- NbP<sub>4</sub>S<sub>10</sub>Cl<sub>5</sub> (space group P-1): r2SCAN+rVV10 atomic volume 24.8 Å³/atom
- Y<sub>4</sub>MgZn (space group P4/mmm): r²SCAN atomic volume 28.1 Å³/atom
- Nb<sub>12</sub>Pt<sub>3</sub>In (space group Pmmm): r²SCAN atomic volume 17.6 Å³/atom
- Ca6Sn2NH (space group Fm-3m): r²SCAN atomic volume 23.6 Å³/atom